Computed values

Within BEEF-vdW on rev-vdW-DF2 geometries, an ordered monolayer of the carboxylic acid C12H24O3 (R-COOH → RCOO* + ½ H2, R = 11-hydroxyundecyl) on bare W(110) substrate (remark: not checked against measurements; a small difference, which magnifies errors; at one density or more, a carboxylate has bent over, and binds through its carbon too) is found to have a reaction energy ΔEr per molecule inserted into the monolayer (from 4.04 to 4.72 molecules/nm², negative if downhill) of -2.0 eV. Within r2SCAN ΔSCF on r2SCAN+rVV10 geometries, a surface O atom (bonded to 3 La, and to Al of the adsorbate; 0.7 Å below the adsorbate-free surface's top heavy atom) beside the adsorbed product of the step O-AlMe(OiPr)* + H2O → O-Al(OH)(OiPr)* + CH4 (earlier: AlMe2(OiPr) monomer binds at O-H and loses Me as CH4) on hydroxyl-terminated hexagonal La₂O₃(0001) with a surface OH density of 10.0 nm⁻² (coverage 0.83 per nm²) (remark: its lab check passed, but had no case like this; one of several forms of this termination; the surface is metastable, as it has a lower form; the product may have lower forms; a little less sure, as it converged slowly) is found to have an O 1s BE (vs. E_vac of the adsorbate-free surface, one-point calibration to experiment) of 532.96 eV. An O atom (bonded to 3 In and 1 Zn at 2.07 to 2.23 Å) in amorphous In-Zn mixed oxide with a molar In-to-Zn ratio of 5:1 (defect-free, quenched sample 4) was studied in LAK on r2SCAN geometries (remark: such values missed their lab check; a learned potential made the glass), where its ¹⁷O NMR quadrupolar coupling parameter C_Q equals 1.10 MHz. Within HSE06 ΔSCF on r2SCAN+rVV10 geometries, a C atom (in C4H12NSi; bonded to 3 H and C; one of 2 alike) of the adsorbed product of the step O-H* + SiH2(NEt2)2 → O-SiH2(NEt2)* + HNEt2 on bixbyite-phase In₂O₃(111) after hydroxylation, with 3.4 OH/nm² in bridging positions (coverage 0.56 per nm²) (remark: its lab check passed, but had no case like this; the product may have lower forms) is found to have a C 1s BE (vs. E_vac of the adsorbate-free surface, one-point calibration to experiment) of 289.08 eV. A Fᵢ center in hexagonal molybdenum monophosphide (P6̄m2, No. 187) (most stable site, F next to 3 Mo and 6 P, F taken from F2 gas) was studied in PBEsol on rescaled r2SCAN geometries (remark: not checked against measurements), where its solution energy E_sol excluding zero-point energy equals 1.13 eV and its heat of solution with the ZPE correction calculated in r2SCAN equals 1.18 eV. Within r²SCAN, an In atom (bonded to 5 O and 1 H; to 6 O without the defect; 2.07 Å from the defect) at an O vacancy holding one H (charge -1; as H on metal; the missing O was bonded to 2 In and 2 Zn; nearest metals Zn at 1.9 Å, In at 1.9 Å, Zn at 2.1 Å, In at 2.4 Å and Zn at 2.7 Å) in amorphous In-Zn mixed oxide with a molar In-to-Zn ratio of 1:3 (remark: such values missed their lab check, which had only other elements; a learned potential made the glass; it may ionize in a larger cell; metals trap two of the electrons, and in HSE06 such forms are almost never as stable as charge +1) is found to have a ¹¹⁵In NMR quadrupolar coupling parameter C_Q of 151 MHz and an EFG tensor asymmetry of 0.78. the reaction Si2H6* → SiH3SiH2* + H* on Si-terminated NbSi2(10-12) precovered with 5.2 I per nm² (1.53 nm² cell) was studied in optB88-vdW//rev-vdW-DF2 (remark: not checked against measurements; the surface itself rearranges; an adsorbed state may be short-lived; the layer rearranges into a higher form than its reference, and a lower one may exist), where its surface reaction energy ΔE, each adsorbate in its own cell equals -0.62 eV. a bilayer of WSiGeN4 (N-Ge-N-W-N-Si-N from the bottom) on WSi2N4 in AbBcBbA CaAbAaC stacking (sites lettered from the bottom, anions in capitals, strained to a common lattice) was studied in HSE06-D3(BJ) on r2SCAN+rVV10 geometries (remark: not checked against measurements; sensitive to the layer spacing, which this method didn't relax), where its E − E(AbBcBbA BcCaCcB) equals 6.75 meV per unit cell. the (336̄5) twin boundary in TaN of WC structure type was studied in r²SCAN (remark: not checked against measurements; a lower structure may exist), where its γGB equals 3.364 J/m^2 and its grain boundary excess volume per unit area equals 0.81 Å. Within r²SCAN, (100) cleavage through a layer of interstitial F in cubic copper (Fm3̄m, No. 225) (3.92 F per nm² or 1 per 4 primitive cells of the plane, neutral cell, cut between atomic planes 1.79 Å apart, with F in the crystal before cleaving) is found to have a F Bader charge of -0.76 e, a nearest F–Cu separation of 1.939 Å and an out-of-plane expansion at the sheet of 0.64 Å. Within LAK on r2SCAN geometries, an O atom (bonded to 4 In; 2.83 Å from the defect) at an O vacancy (charge +2; the missing O was bonded to 2 In and 2 Zn; nearest metals Zn at 2.1 Å, In at 2.3 Å, Zn at 2.5 Å, In at 3.0 Å and In at 3.6 Å) in amorphous In-Zn mixed oxide with a molar In-to-Zn ratio of 1:1 (remark: such values missed their lab check; a learned potential made the glass; includes a lasting rearrangement of the glass) is found to have a ¹⁷O NMR quadrupolar coupling parameter C_Q of 1.28 MHz. A Ga atom (bonded to 5 O at 1.89 to 2.18 Å) in amorphous Ga-Zn mixed oxide with a molar Ga-to-Zn ratio of 5:1 (defect-free, quenched sample 5) was studied in r2SCAN with semicore states (remark: such values missed their lab check; a learned potential made the glass), where its ⁷¹Ga C_Q equals 14.2 MHz. A surface Zr atom (bonded to 6 O, and to N of the adsorbate; 1.4 Å below the adsorbate-free surface's top heavy atom; one of 2 alike) beside intact adsorbed Hf(NEtMe)4 on monoclinic ZrO₂(1̄11) hydroxylated to 4.5 bridged OH groups/nm² (coverage 0.75 per nm²) was studied in PBEsol ΔSCF on r2SCAN+rVV10 geometries (remark: its lab check passed, but had no case like this; its calibration, in a metal, may not carry over; at best metastable, as a reacted form is lower; a bond of the surface opens; less sure for a transition metal in a compound), where its Zr 3d5/2 BE (vs. E_vac of the adsorbate-free surface, one-point calibration to experiment) equals 185.76 eV. Within optB88-vdW//rev-vdW-DF2, MoBr₄* → MoBr₃* + Br* on Mo(110) precovered with 10.7 NH/nm² (1.12 nm² cell) (remark: the same calculation in rev-vdW-DF2 missed its lab check on clean surfaces' barriers) is found to have a TS energy vs. gas-phase reactant of -3.08 eV. Within scalar-relativistic LDA, the Os–Tl pair (neutral atoms, isolated) (lowest electronic state found, relative to the separate atoms) (remark: not checked against measurements) is found to have an interaction energy ΔE_int at 0.45 Å of 8043.9 eV, an interaction energy ΔE_int at 0.5 Å of 5576.5 eV, an interaction energy ΔE_int at 0.6 Å of 2881.9 eV, an interaction energy ΔE_int at 0.7 Å of 1605.2 eV, an interaction energy ΔE_int at 0.8 Å of 933.1 eV and an interaction energy ΔE_int at 0.9 Å of 560.6 eV. Within r2SCAN on HSE06 geometries, Sc on Si's site next to a vacancy of C in 4H-SiC (P63mc) (4H polytype, charge 0, spin 1/2, on the hexagonal site of C and the quasi-cubic site of Si, about Cs symmetry, nucleus: Sc with 4 C at 2.13 to 2.91 Å, part of the defect, 2.84 Å from the atom with the most spin) (remark: not checked against measurements) is found to have an eQV_zz/h at the ⁴⁵Sc nucleus of -7.10 MHz. Y_Hf-V_O in baddeleyite-type hafnium(IV) oxide (charge -1, on the O site with 3 Hf at 2.04 to 2.14 Å) was studied in r²SCAN (remark: the vacancy's electrons may be shared out unevenly), where its Bader charge of one O atom 2.2 Å from the defect center equals -1.32 e, its Bader charge of one O atom 2.4 Å from the defect center equals -1.32 e, its Bader charge of one O atom 2.5 Å from the defect center equals -1.37 e, its Bader charge of one O atom 2.6 Å from the defect center equals -1.36 e, its Bader charge of one Hf atom 2.6 Å from the defect center equals 2.19 e and its Bader charge of one Hf atom 2.8 Å from the defect center equals 2.01 e. C/Nb(110) (single adatom) was studied in RPBE (remark: the same calculation in r2SCAN+rVV10 missed its lab check on barriers; the adatom is metastable, as it's lower once it enters or rearranges the surface; it may sink or react before it hops), where its surface migration energy by the hopping mechanism, easiest direction equals 1.634 eV. Within PBEsol on r2SCAN geometries, a Pt_Ta center in tetragonal Ta₄N₅ (tantalum nitride) (I4/m, No. 87) (remark: not checked against measurements) is found to have a defect formation energy of dissolved Pt, chemical potentials fixed by bulk Pt and bulk Ta of 5.80 eV. A Zn atom (bonded to 5 O; 3.50 Å from the defect) at an O vacancy with one H 2.9 Å away (charge -1; as H on metal; the missing O was bonded to 1 Ga and 2 Zn; the metals nearest to the vacant site are Ga at 1.5 Å, Zn at 1.7 Å, Zn at 1.8 Å, Zn at 2.7 Å and Ga at 3.3 Å) in amorphous 1:3:6 indium-gallium-zinc oxide was studied in LAK on r2SCAN geometries (remark: such values missed their lab check; a learned potential made the glass; metals trap two of the electrons, and in HSE06 such forms are almost never as stable as charge +1; the sign means little, as η is near 1), where its electric quadrupole interaction constant C_Q(⁶⁷Zn) equals 13.6 MHz. A Ga atom (bonded to 4 O; 3.42 Å from the defect) at an O vacancy (charge +2; the missing O was bonded to 4 Ga; nearest metals Ga at 2.1 Å, Ga at 2.1 Å, Ga at 2.3 Å, Ga at 2.4 Å and Ga at 3.1 Å) in amorphous Ga₂O₃ (a-Ga₂O₃) was studied in LAK on r2SCAN geometries (remark: such values missed their lab check; a learned potential made the glass), where its ⁷¹Ga C_Q equals 12.3 MHz. The recoil ejection of H from the surface of initially clean Si(100)-p(2×2) (asymmetric dimers) with 1.7 HBr/nm² added (kick along the outward normal to the H atom, which has 1 H-Si bond to the surface and lies 0.64 Å below the highest atom, 1.18 nm² cell at 0 K, one trajectory after a recoil of 3.7 eV) was studied in r2SCAN molecular dynamics, where its pull-back force on H at 2.14 fs equals 2.96 eV/Å, its pull-back force on H at 4.96 fs equals 2.43 eV/Å, its pull-back force on H at 9.24 fs equals 0.78 eV/Å and its pull-back force on H at 15.34 fs equals 0.30 eV/Å. An O atom (neighbours Ga at 1.84 Å (which has 3 O), Ga at 1.88 Å (4 O), Zn at 2.01 Å (3 O); 2.56 Å from the defect) at an O vacancy holding one H (charge 0; as H on metal; the missing O was bonded to 2 Ga and 2 Zn; nearest metals Zn at 1.8 Å, Ga at 2.1 Å, Zn at 2.6 Å, Ga at 2.8 Å and Zn at 3.1 Å) in amorphous Ga-Zn mixed oxide with a molar Ga-to-Zn ratio of 1:1 was studied in LAK on r2SCAN geometries (remark: not checked against measurements; a learned potential made the glass; it may ionize in a larger cell; this form is never the stable one in HSE06), where its ¹⁷O isotropic hyperfine coupling constant equals -75.7 MHz, its principal ¹⁷O hyperfine coupling constant of smallest magnitude equals -66.7 MHz, its principal ¹⁷O HFCC (middle in magnitude) equals -66.8 MHz and its largest-magnitude ¹⁷O A-tensor principal component equals -93.6 MHz. Within r2SCAN+rVV10, Sr on As's site in monoclinic As2Se3 (P21/c) (on the 4e site with 3 Se neighbours at a mean 2.42 Å) is found to have a Bader charge of the Sr atom in charge state +3 of 1.53 e, a Bader charge of the Sr atom in charge state +1 of 1.50 e and a Bader charge of the Sr atom in charge state -1 of 1.49 e. CH₃CH₂I* → CH₃CHI* + H* on Ru(0001) precovered with 9.8 CO/nm² (1.02 nm² cell) was studied in rev-vdW-DF2 (remark: this method missed its lab check on clean surfaces' barriers; any barrier to entering the layer is left out; further bonds break past the saddle), where its TS energy vs. gas-phase reactant equals -0.20 eV. The reaction La(NH2)2* + F* → La vacancy + LaF(NH2)2(g) at a top La atom (originally bonded to 9 F) on LaF₃ (0001) (1.33 nm² cell) was studied in rev-vdW-DF2//r2SCAN+rVV10 (remark: not checked against measurements; a state may be metastable), where its etch product desorption energy equals 5.30 eV. Within binary-encounter-Bethe (BEB) theory on G0W0 levels//ωB97X-D3(BJ), gaseous ZnMe(NCO) (name: (isocyanato)(methyl)zinc) (remark: not checked against measurements) is found to have a total ionization cross section at an incident electron energy of 100 eV of 10.6 Å², a total ionization cross section at an incident electron energy of 200 eV of 9.17 Å², a total ionization cross section at an incident electron energy of 500 eV of 5.94 Å² and a total ionization cross section at an incident electron energy of 1000 eV of 3.79 Å². Within HSE06 on r2SCAN geometries, the recoil ejection of NH2 from the surface of AlN(0001), with NH2 on three in four of the top Al atoms and NH3 on the rest (kick along the outward normal to the group NH2 as a whole, which has 1 N-Al bond to the surface and whose N lies 0.57 Å below the highest atom, 1.00 nm² cell at 0 K) (remark: not checked against measurements) is found to have an energy cost of removing a neutral NH₂ group with both fragment and surface held rigid of 4.46 eV. Within PBEsol on rescaled r2SCAN geometries, a single O atom inserted into amorphous Ni₅₅W₄₅ (in one cell, at the highest saddle of the easiest endless path, with nearby atoms Ni 1.85, W 2.01, W 2.10, W 2.25 Å away, without zero-point energy) (remark: not checked against measurements; a cell of the glass isn't fully settled; the settled glass's own saddles weren't calculated, which makes the barrier unsure; for H in metallic glasses such barriers are mostly above the measured ones; a learned potential made the glass) is found to have an energy barrier to permeation per permeating atom measured from gas-phase O₂ (S = 1) of -0.51 eV. A random distribution of aluminum vacancies in cubic trinickel aluminide (Pm3̄m, No. 221) (2.9 per 100 lattice sites, or 12% of the Al sites, begun with parallel moments) was studied in r2SCAN on PBEsol geometries (remark: any ferromagnetism of this host is weak, and may not be real; this functional tends to overestimate metals' moments), where its electronic density of states at the Fermi energy, N(EF) equals 0.53 states/(eV atom). Within optB88-vdW//rev-vdW-DF2, AlH(N(CH₃)₂)* on mixed Al/Ru-terminated RuAl(110) (remark: the same calculation in rev-vdW-DF2 missed its lab check) is found to have an energy of formation from Al(s), CH₄(g), NH₃(g) and H₂(g) of -0.85 eV. Within r2SCAN with HSE06 band edges, a Rh_Hf center in hafnium zirconate (Cmmm, No. 65) (in the growth that favours it most, with chemical potentials relative to the elements of -0.32 eV for Rh and -8.85 eV for Hf) (remark: an unsure finite-size correction; the host itself is unstable; the chemical potentials are unsure; not checked against measurements) is found to have a formation energy in the -5 charge state with the Fermi level at the valence band maximum of 20.44 eV.